rev-vdW-DF2 predicts that O at a subsurface interstitial site of Ir(111) (least strongly bound atom of the O adlayer (15.5 nm⁻², 9 per cell), lowest-energy site at a depth of 2.15 to 4.3 Å, other adatoms remaining on the surface) has a largest displacement of a host atom (in the cell, from all its O atoms together) of 0.45 Å and a strain energy of the host lattice (in the cell, from all its O atoms together) of 2.66 eV.
rev-vdW-DF2 gives O at a subsurface interstitial site of Ru(0001) (least strongly bound atom of the O adlayer (10.5 nm⁻², 6 per cell), lowest-energy site at a depth of 2.15 to 4.3 Å, other adatoms remaining on the surface) a largest displacement of a host atom (in the cell, from all its O atoms together) of 0.47 Å and a strain energy of the host lattice (in the cell, from all its O atoms together) of 2.68 eV.
rev-vdW-DF2 predicts that atomic P on the N-terminated ε-TaN(10-11) surface (P at its most stable site, 1.2 atoms/nm²) has a largest displacement of a host atom of 0.15 Å and a strain energy of the host lattice of 0.30 eV.
rev-vdW-DF2 predicts that the saddle point for N migration into the Co/Si-terminated (100) surface of CoSi (most weakly bound N adatom at a coverage of 10.3 atoms/nm² (8 per cell), the rest remaining adsorbed, between its most stable surface site and its most stable subsurface site within 2.15 Å of the surface) (remark: a whole plane shifted sideways, so it may depend on the slab's size; the saddle leads to a state with a displaced host atom) has a largest displacement of a host atom (in the cell, from all its N atoms together) of 1.71 Å and a strain energy of the host lattice (in the cell, from all its N atoms together) of 7.86 eV.
rev-vdW-DF2 predicts that subsurface oxygen occupying an interstitial position in Al-terminated NiAl(100) (adsorbate density 4.5 O nm⁻² (3/cell), lowest-energy subsurface position of the weakest-bound atom for depths down to 2.15 Å, remaining adsorbates on the surface) (remark: the layer reconstructs the surface, and other reconstructions may be lower; a host atom moved far off its site) has a largest displacement of a host atom (in the cell, from all its O atoms together) of 2.07 Å and a strain energy of the host lattice (in the cell, from all its O atoms together) of 1.72 eV.
rev-vdW-DF2 predicts that subsurface interstitial B under the ferromagnetic Ni(100) surface (1.8 B atoms/nm², most stable site 2.15 to 4.3 Å deep) has a largest displacement of a host atom of 0.22 Å and a strain energy of the host lattice of 0.69 eV.
rev-vdW-DF2 gives the transition-state structure for H diffusing into the Cu(100) slab (most weakly bound H adatom at a coverage of 10.2 atoms/nm² (6 per cell), the rest remaining adsorbed, between its most stable surface site and its most stable subsurface site within 2.15 Å of the surface) (remark: the saddle leads to a state with another adatom moved) a largest displacement of a host atom (in the cell, from all its H atoms together) of 1.23 Å and a strain energy of the host lattice (in the cell, from all its H atoms together) of 0.79 eV.